Compound, Symmetry, Theory, Result
Ba2CdF6, #139, r2SCAN, volume per atom 16.6 Å³/atom
RbCuGeF6, #149, LDA, formation energy from the elements -2.56 eV atom⁻¹
Ge3S4Te2, #156, r2SCAN+D3(BJ), length of lattice vector a 3.455 Å; unit cell dimension c 19.33 Å; theoretical density 4.997 g/cc; average nearest-neighbor distance ⟨dNN⟩ 2.533 Å; smallest first-neighbour distance of sulfur 2.392 Å; longest S–X distance (X = first-shell neighbor) 2.424 Å
MnPtP, #129, WC, net magnetization 0.68 μB/atom